crystal; space group; functional; remark; result
CoTi4P6O24; R-3; r2SCAN+U; -; "cobalt electric field gradient (V_zz) -7.63 ×10²¹ V/m²; cobalt electric field gradient (EFG) asymmetry parameter 0.88; Co quadrupolar coupling magnitude 77.5 MHz; highest Co NQR frequency 15.2 MHz; phosphorus electric field gradient (V_zz) -1.73 ×10²¹ V/m²; phosphorus electric field gradient (EFG) asymmetry parameter 0.66"
La4Te7; P-42m; r2SCAN+rVV10; -; density of electronic states at ε_F 0.14 per eV per atom
ordered CdSnSb0.5P1.5; C2; r2SCAN+rVV10; -; "cadmium electric field gradient (V_zz) 4.36 ×10²¹ V/m²; cadmium electric field gradient (EFG) asymmetry parameter 0.16; tin electric field gradient (V_zz) -1.97 ×10²¹ V/m²; tin electric field gradient (EFG) asymmetry parameter 0.67; antimony electric field gradient (V_zz) -26.6 ×10²¹ V/m²; antimony electric field gradient (EFG) asymmetry parameter 0.65"
BiK2Cs; Fm-3m; r2SCAN shifted to the HSE06 gap with spin–orbit coupling; -; "static refractive index n(0) 2.87; high-frequency dielectric constant ε_∞ 8.26; refractive index n (λ = 589 nm) 3.35; absorption threshold for vertical transitions at α = 1 μm⁻¹ 0.74 eV; theoretical absorption onset energy minus bandgap 0.10 eV; absorption threshold for vertical transitions at α = 10 μm⁻¹ 1.58 eV"
Ba2BiGaO6; R-3m; r²SCAN; -; electron effective mass m* 0.28 m0
SnU2N2; I4/mmm; r²SCAN; -; "site-projected magnetic moment of U 1.36 μ_B; site-projected magnetic moment of Sn -0.19 μ_B; site-projected magnetic moment of N -0.12 μ_B"
GdSiI; P-3m1; r2SCAN+rVV10; -; "iodine electric field gradient (V_zz) 5.05 ×10²¹ V/m²; iodine electric field gradient (EFG) asymmetry parameter 0.00; I quadrupolar coupling magnitude 83.9 MHz; highest I NQR frequency 25.2 MHz"
PmTlGeS4; P2_1/m; r2SCAN+rVV10; 4f levels left out; "theoretical lowest direct bandgap 2.37 eV; theoretical band gap including spin-orbit coupling 2.23 eV; theoretical smallest same-k valence-to-conduction gap with SOC 2.31 eV"